Computed values

Task: estimate the r2SCAN+U result for La2MgNiO6 (C2/m).
Answer: magnetic moment 0.00 μB per atom

Task: estimate the hybrid DFT (HSE06) result for TlAuS2 (#58).
Answer: E_f -0.18 eV/atom